| Formula | Symmetry | System | Method | Result |
|---|---|---|---|---|
| HgZn4Se4Te | Imm2, #44 | - | DFT-HSE06 | maximum first-shell Zn–neighbour separation r_max 2.624 angstrom |
| TlInZnSiTe4 | I222 | - | DFT-HSE06 | maximum first-shell Zn–neighbour separation r_max 2.692 angstrom |
| Zn2Ge2P2SbAs | P1, #1 | ε_biax = +2.4% in the (001) plane | DFT-HSE06 | maximum first-shell Zn–neighbour separation r_max 2.649 angstrom; out-of-plane strain normal to (001) -2.240 % |
| ZnTeO4 | P2/c, #13 | pressurized to 8 GPa | DFT-HSE06 | maximum first-shell Zn–neighbour separation r_max 2.114 angstrom; volume strain ε_V -5.054 % |
| Cu2ZnSnSe3Te | Cm | -2.4% biaxial strain in the (001) plane | DFT-r2SCAN | maximum first-shell Zn–neighbour separation r_max 2.616 angstrom; out-of-plane strain normal to (001) 2.873 % |
| Mg3ZnO4 | Imm2, #44 | - | DFT-r2SCAN | maximum first-shell Zn–neighbour separation r_max 2.161 angstrom |
| ZnTaVO6 | P1, #1 | ε_biax = +3% in the (001) plane | DFT-PBEsol | maximum first-shell Zn–neighbour separation r_max 1.983 angstrom; out-of-plane strain normal to (001) -1.064 % |
| Zr3PdPt2Zn3In3 | Imm2, #44 | pressurized to 5 GPa | DFT-r2SCAN | maximum first-shell Zn–neighbour separation r_max 3.326 angstrom; volume strain ε_V -3.357 % |